DFT results

Crystal	Space group	Theory	Vibrational Helmholtz free energy at 50 K [meV per atom]	Vibrational Helmholtz free energy at 100 K [meV per atom]	Vibrational Helmholtz free energy at 200 K [meV per atom]	Vibrational Helmholtz free energy at 298 K [meV per atom]	Vibrational Helmholtz free energy at 600 K [meV per atom]	Vibrational Helmholtz free energy at 1000 K [meV per atom]
BaInAlTe4	P4/nbm	r2SCAN+rVV10	21	13	-16	-57	-225	-508
SnV4O12	C2	DFT-r2SCAN	77	74	64	46	-41	-211
Ba2PrSbO6	R-3	DFT-r2SCAN	52	49	34	11	-99	-301
RhTeCl	C2/m	r2SCAN+rVV10	30	27	8	-22	-157	-394
Ca4PdO6	R-3c	DFT-r2SCAN	59	58	49	32	-56	-231
CaLa2RhO6	P21/c	DFT-r2SCAN	56	54	43	24	-73	-258
Co3NiSi8	Pm-3m	DFT-r2SCAN	55	54	47	30	-58	-233
ZnAl2SiO6	C2/c	DFT-r2SCAN	89	88	80	66	-8	-157
K4Ru2OCl10	I4/mmm	r2SCAN+rVV10	35	30	10	-21	-158	-397
CaCu3O4	Cmmm	DFT-r2SCAN	56	54	43	23	-75	-261
CoZrBr6	C2/c	r2SCAN+U+rVV10	21	15	-13	-51	-214	-490
Y2Si2O7	P21/m	DFT-r2SCAN	84	83	76	62	-13	-165